{"compound": "CsKMgH4", "space_group": "Cmcm", "method": "DFT (r2SCAN)", "electron band mass [m_0]": 0.75}
{"compound": "RbLiZn3O4", "space_group": "Cm", "method": "DFT (r2SCAN)", "electron band mass [m_0]": 0.32}
{"compound": "CsTlCl3", "space_group": "I4/m", "method": "r2SCAN+rVV10", "electron band mass [m_0]": 0.42}
{"compound": "C13H10ClNO", "space_group": "P-1", "method": "r2SCAN+rVV10", "electron band mass [m_0]": 6.20}
{"compound": "C6H14N4O6", "space_group": "P21/c", "method": "r2SCAN+rVV10", "electron band mass [m_0]": 19.00}
{"compound": "Ba2La2NiW2O12", "space_group": "R-3m", "method": "r2SCAN+U", "electron band mass [m_0]": 2.90}
{"compound": "RbFeOsO6", "space_group": "P312", "method": "r2SCAN+U", "electron band mass [m_0]": 1.70}
{"compound": "Ag2HgSnSe3S", "space_group": "Cm", "method": "r2SCAN+rVV10", "electron band mass [m_0]": 0.08}
{"compound": "Ac2AlRhO6", "space_group": "Fm-3m", "method": "DFT (r2SCAN)", "electron band mass [m_0]": 0.77}
{"compound": "LaPoF", "space_group": "P63/mmc", "method": "DFT (r2SCAN)", "electron band mass [m_0]": 0.36}
{"compound": "C20H13N3OS", "space_group": "P-1", "method": "r2SCAN+rVV10", "electron band mass [m_0]": 7.50}
{"compound": "CsPCl4", "space_group": "C2/m", "method": "r2SCAN+rVV10", "electron band mass [m_0]": 1.90}
{"compound": "AgNO2", "space_group": "C2", "method": "r2SCAN+rVV10", "electron band mass [m_0]": 2.10}
{"compound": "K2SiS3", "space_group": "P-1", "method": "r2SCAN+rVV10", "electron band mass [m_0]": 1.00}
{"compound": "Li2MgUS4", "space_group": "P2/m", "method": "DFT (r2SCAN)", "electron band mass [m_0]": 3.10}
{"compound": "C4H10Cu2I2N2", "space_group": "C2/c", "method": "r2SCAN+rVV10", "electron band mass [m_0]": 0.76}